Calculated properties

Within PBE, rhombohedral FeCo in R-3m, No. 166 is found to have a DOS within ~0.2 eV of E_F of 1.094 states/eV per atom, an avg. Fermi velocity v_F of 2.868 10⁵ m/s, a spin polarization near the Fermi level of -64.70 %, a max. atomic spin moment m_s of 2.525 μ_B and a ΔE relative to Cmmm of 34.35 meV/atom. In experiments on Fe0.5Co0.5 (alloy), the ordered moment is 2.9 μB (for Fe, neutron diffraction).
Within PET-MAD-S 1.6 (machine-learned potential), GaTe in F-43m (remark: doubtful: it includes the strain energy of another functional's geometry) is found to have a ΔE relative to P-6m2 of 376.5 meV/atom.
rhombohedral Cu5Ni2 in R-3m, No. 166 (-2.4% biaxial strain in the (0001) plane) was studied in r2SCAN, where its DOS within ~0.2 eV of E_F equals 0.477 states/eV per atom.
Within PBE, trigonal Cu2Ir in P-3m1, No. 164 is found to have an a of 2.663 Å, a c-axis length of 6.383 Å, a theoretical density of 13.52 g/cm³, an average nearest-neighbor distance ⟨d_NN⟩ of 2.585 Å, a d_min(Cu–first shell) of 2.546 Å and a distance from Cu to its farthest first-shell neighbor of 2.665 Å.
Within PBE, tetragonal TaSbO5 in I4mm, No. 107 is found to have an a of 5.323 Å, a c-axis length of 9.296 Å, a theoretical density of 4.825 g/cm³, an average nearest-neighbor distance ⟨d_NN⟩ of 1.908 Å, a d_min(Ta–first shell) of 1.869 Å and a distance from Ta to its farthest first-shell neighbor of 1.935 Å.
Ag4FCl3 in P4/mmm (+1% biaxial strain in the (110) plane) was studied in SevenNet-0 (machine-learned potential), where its strain energy per atom equals 0.203 meV/atom and its half-trace of the in-plane stress tensor (compression negative) equals 0.147 GPa.
Within PBE, tetragonal HgPb4S5 in I-4m2, No. 119 is found to have a formation energy from the elements of -0.30 eV atom⁻¹.
Within SevenNet-l3i5 (machine-learned potential), tetragonal Ni6PtFe in P4/mmm, No. 123 (+1% biaxial strain in the (110) plane) is found to have a strain energy per atom of 2.574 meV/atom and a half-trace of the in-plane stress tensor (compression negative) of 3.592 GPa.